First-principles data

Within DFT (r2SCAN), tetragonal RuCu2Al6 in #139 ((001) plane strained biaxially by +3%) is found to have a density of states within about 0.2 eV of the Fermi energy of 0.419 states/eV per atom. Within DFT (PBE), orthorhombic ordered Nb0.5Ta0.5Si2 in #22 is found to have a density of states within about 0.2 eV of the Fermi energy of 0.308 states/eV per atom.